First-principles data

compound  space group  case  method  remark  result
6-layer WS2 film with layer sequence AbA CaC AbA BcB AbA BcB  -  stacking listed bottom to top, anions in uppercase  r²SCAN+rVV10  not checked against measurements  share of the CBM partial charge density in layer 5 from the bottom 9 %; share of the CBM partial charge density in layer 6 from the bottom 2 %
zinc-blende AlAs  #216  V_As center, spin-polarized, total moment 1 μB at charge state 0 and 0 μB at charge state -1  r2SCAN  one charge is never the lowest (negative U); such barriers missed their lab check, and real ones can be far lower  Marcus barrier for conduction-band electron capture by the 0 charge state 0.02 eV; Marcus-theory energy barrier to hole capture, initial charge -1 0.17 eV
ZnGaInO4  -  PKA on the O sublattice, layered, Ga/Zn-ordered structure, axes b < a < c, bonded to 3 In and 1 Zn, 182-atom cell at 0 K, kicked about 3° off [001], 60° from pointing at a bonded neighbour, on a line that passes 1.7 Å from the Zn atom 4.1 Å ahead  r²SCAN molecular dynamics  not checked against measurements  E_stored (relaxed defects, E_PKA = 14.3 eV) 5.98 eV
As dangling bond (back-bonded to two Ga) near the Al2O3/As-terminated GaAs(001) interface  -  0.7 Å into the GaAs from interface 1, the upper As-terminated (001) face of GaAs against Al2O3, total charge 0, reaction: As-H + H′2 → As-H′ + HH′  HSE06 + transition-state theory with a kT/h prefactor  one path at one site in one model; an end point may not be fully relaxed; more than one step, with one saddle converged; not checked against measurements  decadic logarithm of the ZPVE-corrected rate constant of the reverse reaction in s⁻¹ at 125 °C 0.2; decadic logarithm of the ZPVE-corrected rate constant of the reverse reaction in s⁻¹ at 400 °C 5.7